Computed values

Within r2SCAN meta-GGA, substitutional Sc on the Ta site (Sc(Ta)) in TiTa2NbAl12 (space group Pmmm) (1 in 4) is found to have a N(E) within ~0.4 eV of EF of 0.277 states/eV per atom.
Within GFN1-xTB (tight binding), a neutral W antisite on the Mo site (W(Mo)) (site 2 of 2) in TaWMo2Se8 (space group Pmm2) (24-atom cell) is found to have a N(E) within ~0.4 eV of EF of 0.302 states/eV per atom.
A sheet of HfTaTe4 (space group P2/m) (1 layer) was studied in r2SCAN+D3(BJ), where its N(E) within ~0.2 eV of EF equals 0.464 states/eV per atom.
A neutral Mg-site vacancy (V(Mg)) (3-fold site) in Mg2Sn2As3 (space group R3m) (28-atom cell) was studied in DFT (PBEsol), where its N(E) within ~0.4 eV of EF equals 0.373 states/eV per atom.
InAlO3 (space group C2/m) was studied in DFT (PBEsol), where its ΔEf equals -2.29 eV/atom.
Mg3Zn2CdTe6 (10-10) (space group P31m) (20.1 Å film) was studied in DFT (PBEsol), where its theoretical minimum vertical band gap equals 1.705 eV.
Substitutional Pb on the Sn site (Pb(Sn)) in KSnO3 (space group P4mm) (25% Pb) was studied in r2SCAN meta-GGA (remark: doubtful), where its N(E) within ~0.4 eV of EF equals 0.745 states/eV per atom.
Within DFT (PBEsol), the (001) surface of W2Mo (space group I4/mmm) (4.7 Å film) is found to have a nearest-neighbor distance averaged over all atoms of 2.645 angstrom, a film thickness t from the outermost nuclear positions of 2.861 angstrom and a minimum interatomic distance of 2.645 angstrom.